Calculations on a C atom (bonded to 3 H and N; C-N 1.44 Å; one of 2 alike) of intact adsorbed Ti(NMe2)4 on bare RuAl(110) (coverage 1.00 per nm²) with r²SCAN+rVV10 yield a min. C-H bond distance of 1.09 Å, a distance from C to its farthest bonded H neighbor of 1.13 Å and a vertical distance above the highest heavy atom of the adsorbate-free surface of 2.9 Å.
Calculations on the reaction B2H6 → B2H5* + H* on p(2×2) asymmetric-dimer structure of clean Ge(100) (in-plane cell area 1.28 nm², pressure of the gas 10 Pa) with transition-state theory on r²SCAN+rVV10 (remark: this method missed its lab check on sticking probabilities; a lower path may exist; other bonds change too) yield an activation energy for reaction out of the adsorbed state from the Arrhenius equation at 250 °C of 0.49 eV, a log10 of the pre-exponential factor for the reaction from the adsorbed state in s⁻¹ at 250 °C of 12.3, a lg(k/s⁻¹) for the reaction starting from the adsorbed state, 250 °C of 7.5, a decadic logarithm of the reverse reaction rate constant, k in s⁻¹, at 250 °C of -0.8 and a log10 of the forward rate per site in s⁻¹ at 250 °C, ignoring the reverse reaction of 0.2.
Calculations on the gas-phase protolysis WOCl4 + CH3OH → WO(CH3O)Cl3 + HCl with transition-state theory with Eckart tunneling on ωB97M-V//ωB97X-D3(BJ) (remark: this method missed its lab check on rates) yield a log10 P_rxn (per collision, T = 100 °C, high-pressure limit) of -4.4, a log10 P_rxn (per collision, T = 200 °C, high-pressure limit) of -4.5, a log10 P_rxn (per collision, T = 300 °C, high-pressure limit) of -4.6 and a log10 P_rxn (per collision, T = 400 °C, high-pressure limit) of -4.6.
Calculations on splitting of chemisorbed Mo(CH3) into a molybdenum adatom and adsorbed CH3 on Mo(110) with r²SCAN+rVV10//rev-vdW-DF2 (remark: the same calculation in rev-vdW-DF2 missed its lab check) yield a reaction barrier measured from the adsorbed reactant of 0.03 eV.
Calculations on the gas-phase dissociation MoCp2Cl2 → MoCpCl2 + Cp with r²SCAN-D4//ωB97X-D3(BJ) (remark: not checked against measurements) yield a bond dissociation energy D_0 of 2.34 eV.
With DFT-HSE06, we obtain for a Pt atom occupying an Al lattice site (Pt_Al) in α-Al2O3 (No. 167) a lower limit of the stable charge states of -3 e.
Calculations on Y2Ir3Si5 (No. 72) (r2SCAN-optimized geometry with lattice parameters c < a < b) with LAK + Boltzmann transport with a constant mean free path (remark: the same calculation in r2SCAN missed its lab check) yield an apparent charge-carrier density from the modulus of the mean Hall constant at 295 K of 4.17 ×10²² cm⁻³ and a μH/λ at 295 K (mean free path λ in nm) of 0.513 cm² V⁻¹ s⁻¹.
With HSE06 ΔSCF on r²SCAN+rVV10 geometries, we obtain for a surface O atom (bonded to H and 3 In; 0.1 Å above the adsorbate-free surface's top heavy atom) beside reacted acetylacetone (enol) (split into C5H7O2 (on In) and H (on O)) on bixbyite In2O3 exposing an adsorbate-free (111) plane (0.56 nm⁻² coverage) (remark: other products may be lower) a BE(O 1s) relative to E_vac of the surface prior to adsorption (single-line experimental calibration) of 536.93 eV and a XPS chemical shift of O 1s from the substrate component of 2.02 eV.
With r²SCAN+rVV10, we obtain for NO adsorbed on bare cubic TaN(100), distorted (coverage 0.65 per nm², intact) (remark: this method missed its lab check; the program warned about an electronic state; the thin slab distorts; the surface is metastable, as it has a lower form; a bond of the surface opens) an Ead (negative values indicate attraction to the surface) of -3.47 eV.
With HSE06 on r²SCAN geometries, we obtain for an In atom (bonded to 6 O; 3.34 Å from the defect) at an O vacancy (charge +2; the missing O was bonded to 2 In and 1 Ga; nearest metals In at 2.5 Å, Ga at 3.0 Å, In at 3.0 Å, Zn at 3.1 Å and In at 3.3 Å) in low-density a-InGaZnO4 (ρ = 5.53 g/cm³) (remark: such values missed their lab check, which had only other elements; a learned potential made the glass) a ¹¹⁵In quadrupolar coupling constant C_Q of -132 MHz.
Calculations on a surface Si atom (bonded to 3 O and Cl; 2.4 Å below the surface's top heavy atom; one of 4 alike) of chlorine-terminated (101) surface of α-cristobalite SiO2 with 4.9 Cl atoms/nm² with HSE06 ΔSCF on r²SCAN+rVV10 geometries (remark: its lab check passed, but had no case like this) yield a Si 2p3/2 XPS binding energy on the vacuum scale with single-line experimental calibration of 109.25 eV and a XPS chemical shift of Si 2p3/2 from the substrate component of 0.19 eV.
Calculations on a C atom (bonded to 2 H and 2 C) of intact adsorbed EtCOOH on O-precovered Ru(0001) (0.25 ML, hcp sites, 2×2) (0.99 nm⁻² coverage) with r²SCAN on r²SCAN+rVV10 geometries yield a net Bader charge of the carbon atom in the ground state of 0.11 e.